DFT results

When the Al_Ga–V_O complex in InGaZnO4 (space group P2/m, no. 10) (Ga and Zn ordered in rows, charge +2, on the O site with 1 Ga at 1.94 Å and 3 In at 2.21 to 2.23 Å, atom: In with 5 O at 2.10 to 2.20 Å, 2.4 Å from the defect) is calculated with PBEsol ΔSCF on r2SCAN geometries (remark: such values missed their lab check, which had only other elements), the In 3d XPS chemical shift vs. the equivalent site in the defect-free crystal is 0.90 eV and the In 3d XPS chemical shift vs. the mean of all indium sites in the defect-free crystal is 0.92 eV.

When CoSi2 (space group Fm-3m, no. 225) (CaF2-type, uniaxial tensile stress along [100] superimposed on a fixed hydrostatic pressure of 8 GPa, other stresses relaxed, stress and strain measured from the pressurized state) is calculated with DFT-r2SCAN (remark: run without spin, though a magnetic state lies lower at the highest stress; past the first instability in r2SCAN), the volume change at 45% tensile strain is 18.0 %, the volume change at 47.5% tensile strain is 19.4 %, the volume change at 50% tensile strain is 20.9 %, the volume change at 52.5% tensile strain is 22.4 %, the volume change at 55% tensile strain is 23.9 % and the volume change at 57.5% tensile strain is 25.4 %.

We ran scalar-relativistic PBE0 on an isolated neutral Mg–Re atom pair (lowest electronic state found, relative to the separated-atom limit) (remark: not checked against measurements) and found that its interatomic potential energy U(r) at r = 0.6 Å is 714.1 eV, its interatomic potential energy U(r) at r = 0.7 Å is 417.7 eV and its interatomic potential energy U(r) at r = 0.8 Å is 260.3 eV.

We ran a collision-limit estimate on ωB97M(2)//PBE0-D3(BJ) on the gas-phase reaction CuCp(NCMe) → CuCp + MeCN (NCMe: acetonitrile) (remark: not checked against measurements) and found that its log10 of an upper bound on the high-pressure rate constant in s⁻¹ at 200 °C is -1.0, its log10 of an upper bound on the high-pressure rate constant in s⁻¹ at 300 °C is 2.3 and its log10 of an upper bound on the high-pressure rate constant in s⁻¹ at 400 °C is 4.6.